crystal, case, theory, remark, standard reduction potential vs SHE [V]
the aqueous half-reaction [Cu(C3H5O3)(H2O)4]⁺ + e⁻ ⇌ [Cu(C3H5O3)(H2O)2] + 2 H2O, "ligand, in any protonation state: L-lactate", ωB97M-V/SMD//B3LYP-D4 with 12 explicit outer waters, the method's mean absolute error on like measurements is 0.19 V, 0.19
aqueous half-reaction [VO2F2(OH)]²⁻ + H⁺ + e⁻ ⇌ [VOF2(OH)2]²⁻, -, PBE0-D3(BJ)/SMD//B3LYP-D4 with no outer waters, the same calculation in ωB97M-V/SMD missed its lab check; the method's mean absolute error on like measurements is 0.38 V, 0.75
aqueous half-reaction [Ce(C2O4)(H2O)6]²⁺ + H2O + e⁻ ⇌ [Ce(C2O4)(H2O)7]⁺, "ligand, in any protonation state: oxalate", ωB97M-V/C-PCM//B3LYP-D4 with no outer waters and a literature proton hydration energy, the same calculation in ωB97M-V/SMD missed its lab check, 2.65
the aqueous half-reaction [WO2Cl(OH)3]²⁻ + H⁺ + e⁻ ⇌ [WOCl(OH)4]²⁻, -, ωB97M-V/C-PCM//B3LYP-D4 with no outer waters, the same calculation in ωB97M-V/SMD missed its lab check, -0.65